Simulation summary

Ir6LaNd2 [No. 74] | DFT-r2SCAN | bulk elastic modulus 195 GPa
Ba2HfTaO6 [P4/mmm] | DFT-r2SCAN | bulk elastic modulus 182 GPa
S2ScTl [No. 166] | r2SCAN+rVV10 | bulk elastic modulus 59 GPa
NdBCS [Cmce] | DFT-r2SCAN | bulk elastic modulus 127 GPa